{"formula": "trigonal PdNi₆Co₃Sn₂", "sg": "P3̄m1, #164", "xc": "r²SCAN", "ΔEf [eV/atom]": 0.03}
{"formula": "tetragonal CoRu₂Ni₃GeSi₅", "sg": "P4mm, #99", "xc": "GGA-PBEsol", "ΔEf [eV/atom]": -0.46}
{"formula": "Co4AgAl5", "sg": "P4/mmm", "xc": "PET-OMat-S (machine-learned potential)", "ΔEf [eV/atom]": -0.50}
{"formula": "cubic ZnPd₂Ag", "sg": "Fm3̄m, #225", "xc": "r²SCAN", "ΔEf [eV/atom]": -0.33}
{"formula": "tetragonal Ba₂GaNbO₆", "sg": "P4/mmm, #123", "xc": "r²SCAN+D3(BJ)-ATM", "ΔEf [eV/atom]": -2.94}
{"formula": "rhombohedral CsCrTe₂", "sg": "R3m, #160", "xc": "GGA-PBEsol", "ΔEf [eV/atom]": -0.49}
{"formula": "hexagonal MoCoGaC", "sg": "P6̄m2, #187", "xc": "RPA@r²SCAN", "ΔEf [eV/atom]": -0.02}
{"formula": "rhombohedral ordered Al₀.₅In₀.₅S", "sg": "R3̄m, #166", "xc": "r²SCAN", "ΔEf [eV/atom]": -0.87}
{"formula": "TaO2", "sg": "P21/c", "xc": "GGA-PBEsol", "ΔEf [eV/atom]": -2.68}
{"formula": "Gd2Ni8SiGe", "sg": "Immm", "xc": "GGA-PBEsol", "ΔEf [eV/atom]": -0.58}
{"formula": "Ca4P2ClI", "sg": "R-3m", "xc": "PET-MAD-S 1.6 (machine-learned potential)", "ΔEf [eV/atom]": -1.81}
{"formula": "trigonal CuAuBiSn₂", "sg": "P3m1, #156", "xc": "PET-OMat-S (machine-learned potential)", "ΔEf [eV/atom]": 0.02}
{"formula": "cubic Hf₃Pb", "sg": "Pm3̄n, #223", "xc": "PET-OMat-S (machine-learned potential)", "ΔEf [eV/atom]": 0.01}
{"formula": "orthorhombic PbMg₂ZnTe₄", "sg": "Pmm2, #25", "xc": "r²SCAN", "ΔEf [eV/atom]": -0.71}
{"formula": "tetragonal Ti₈NiCd₃", "sg": "P4/mmm, #123", "xc": "r²SCAN+rVV10", "ΔEf [eV/atom]": -0.14}
{"formula": "triclinic Au₂ZnSiSeTe₃", "sg": "P1, #1", "xc": "LDA", "remark": "doubtful: it includes the strain energy of another functional's geometry", "ΔEf [eV/atom]": -0.02}